GaSb (gallium(III) antimonide) [F-43m, cubic], N on Sb's site at the antiphase boundary on (110), charge state 0, relative to its bulk site by PBEsol on rescaled r2SCAN geometries (VASP) (remark: not checked against measurements) => site energy ΔE with a coordination shell of 3 Ga and 1 Sb, 1.2 Å from the central plane of the planar defect 0.297 eV, site energy ΔE for 4-fold Ga coordination, 3.2 Å from the central plane of the planar defect -0.066 eV
SiC (carborundum) [P63mc, hexagonal], interstitial H at the stacking fault (4,1) on (0001), 4H host, Zhdanov sequence running toward the Si-terminated surface, +1 charge state, energy zero at its ground-state bulk site on the polar SF's lower-energy side by PBEsol on rescaled r2SCAN geometries (VASP) (remark: not checked against measurements; uncertain by about 0.005 eV from the potential step across the fault) => defect site energy at a distance of 1.7 Å from the central plane of the fault in the anion-face direction (coordination: 1 C) 0.035 eV, defect site energy at a distance of 3.5 Å from the central plane of the fault in the anion-face direction (coordination: 1 C) 0.015 eV
GaAs [F-43m], Ti on Ga's site at the antiphase boundary on (110), after sliding sideways from the ideal structure, charge +1, relative to its site in the bulk by r2SCAN (VASP) (remark: not checked against measurements) => site energy ΔE with a coordination shell of 1 Ga and 3 As, 0.9 Å from the central plane of the planar defect 0.604 eV, site energy ΔE for 4-fold As coordination, 3.0 Å from the central plane of the planar defect -0.041 eV, site energy ΔE for 4-fold As coordination, 5.0 Å from the central plane of the planar defect -0.036 eV, site energy ΔE for 4-fold As coordination, 7.0 Å from the central plane of the planar defect 0.008 eV
GaP (gallium monophosphide) [F-43m, cubic], As on P's site at the intrinsic stacking fault on (111), charge state 0, relative to its bulk site by PBEsol on rescaled r2SCAN geometries (VASP) (remark: not checked against measurements) => relative energy of the site in a hexagonally stacked layer 0.4 Å from the fault centre towards the anion-terminated face -0.008 eV, segregation energy in a hexagonally stacked layer 2.8 Å from the fault centre towards the cation face -0.008 eV
Au (gold) [Fm-3m, cubic], Ga on Au's site at the intrinsic stacking fault on (111), bulk site taken as the zero of energy by RPBE on rescaled r2SCAN geometries (VASP) (remark: not checked against measurements) => site energy at 1.2 Å from the fault center (hexagonal stacking) -0.034 eV, segregation energy in a cubic-stacked layer 3.6 Å from the fault centre -0.011 eV
Si (elemental silicon) [Fd-3m, cubic], interstitial O at the intrinsic stacking fault on (111), net charge 0, measured from its minimum-energy position in the bulk by PBEsol on rescaled r2SCAN geometries (VASP) (remark: not checked against measurements) => site energy ΔE for 2-fold Si coordination, 0.0 Å from the central plane of the planar defect -0.006 eV
Cu (copper) [Fm-3m, cubic], solute Mo on the (111) surface, (557) vicinal, no reconstruction, ⟨110⟩/{100} steps, terrace width 12.4 Å, Mo–Mo separation 7.6 Å parallel to the step, energy zero: Mo_Cu in the surface layer at mid-terrace by DFT-PBEsol (remark: not checked against measurements) => site energy for substitution of a step-edge Cu atom 0.50 eV, relative energy of the solute on a first-layer Cu lattice site at the base of the step -0.22 eV, energy of the adatom site at the step, with the extra Cu atom at its bulk chemical potential 1.07 eV, site energy as a terrace adatom (extra Cu atom referenced to the bulk) 2.07 eV
Ge (germanium) [P63/mmc, hexagonal], C on Ge's site at the I3 (T2) stacking fault on (0001), charge state 0, relative to its bulk site by HSE06 on r2SCAN geometries (VASP) (remark: not checked against measurements) => site energy at 1.2 Å from the fault center (hexagonal stacking) 0.004 eV, segregation energy in a cubic-stacked layer 2.1 Å from the fault centre -0.033 eV, segregation energy in a cubic-stacked layer 4.5 Å from the fault centre -0.036 eV
AlP [F-43m], Tl on Al's site at the intrinsic stacking fault on (111), charge 0, relative to its site in the bulk by PBEsol on rescaled r2SCAN geometries (VASP) (remark: not checked against measurements) => segregation energy in a hexagonally stacked layer 0.4 Å from the fault centre towards the cation face -0.002 eV, relative energy of the site in a hexagonally stacked layer 2.8 Å from the fault centre towards the anion-terminated face -0.018 eV
InP (indium monophosphide) [F-43m, cubic], Mg on In's site at the coherent twin boundary on (111), polar rotation twin boundary, defect charge -1, with respect to the same defect in the bulk on the lower-energy side by HSE06 on r2SCAN geometries (VASP) (remark: not checked against measurements; uncertain by about 0.005 eV from the potential step across the fault) => relative energy of the site in a hexagonally stacked layer 1.3 Å from the fault centre towards the anion-terminated face -0.002 eV, E_site at d = 2.1 Å from the fault center (cation-face side, cubic layer) 0.011 eV, relative defect energy ΔE at a cubic (k) site 4.7 Å from the fault mid-plane towards the anion-polar face -0.003 eV
Al (aluminium) [Fm-3m, cubic], Te on Al's site at the intrinsic stacking fault on (111), bulk site taken as the zero of energy by PBEsol on rescaled r2SCAN geometries (VASP) (remark: not checked against measurements) => site energy at 1.2 Å from the fault center (hexagonal stacking) -0.162 eV, segregation energy in a cubic-stacked layer 3.5 Å from the fault centre -0.032 eV
BAs (boron monoarsenide) [F-43m, cubic], Cd on B's site at the coherent twin boundary on (111), polar rotation twin boundary, defect charge -1, with respect to the same defect in the bulk on the lower-energy side by PBEsol on rescaled r2SCAN geometries (VASP) (remark: not checked against measurements; uncertain by about 0.005 eV from the potential step across the fault) => relative energy of the site in a hexagonally stacked layer 1.1 Å from the fault centre towards the anion-terminated face -0.151 eV, E_site at d = 1.7 Å from the fault center (cation-face side, cubic layer) -0.134 eV
Ru [Fm-3m], Te on Ru's site at the intrinsic stacking fault on (111), relative to its site in the bulk by PBEsol on rescaled r2SCAN geometries (VASP) (remark: not checked against measurements; the reference site may not be converged) => site energy at 1.1 Å from the fault center (hexagonal stacking) 0.810 eV, segregation energy in a cubic-stacked layer 3.2 Å from the fault centre 0.278 eV, segregation energy in a cubic-stacked layer 5.4 Å from the fault centre -0.027 eV
InAs [F-43m], Y on In's site at the intrinsic stacking fault on (111), charge 0, relative to its site in the bulk by PBEsol on rescaled r2SCAN geometries (VASP) (remark: not checked against measurements) => segregation energy in a hexagonally stacked layer 0.4 Å from the fault centre towards the cation face -0.116 eV, relative energy of the site in a hexagonally stacked layer 3.1 Å from the fault centre towards the anion-terminated face -0.072 eV
BP (boron monophosphide) [F-43m, cubic], Cd on B's site at the coherent twin boundary on (111), polar rotation twin boundary, defect charge -1, with respect to the same defect in the bulk on the lower-energy side by HSE06 on r2SCAN geometries (VASP) (remark: not checked against measurements; uncertain by about 0.005 eV from the potential step across the fault) => relative energy of the site in a hexagonally stacked layer 1.0 Å from the fault centre towards the anion-terminated face -0.186 eV, E_site at d = 1.6 Å from the fault center (cation-face side, cubic layer) -0.176 eV
AlN [F-43m], B on Al's site at the intrinsic stacking fault on (111), charge 0, relative to its site in the bulk by HSE06 on r2SCAN geometries (VASP) (remark: not checked against measurements) => segregation energy in a hexagonally stacked layer 0.3 Å from the fault centre towards the cation face -0.073 eV, relative energy of the site in a hexagonally stacked layer 2.2 Å from the fault centre towards the anion-terminated face -0.055 eV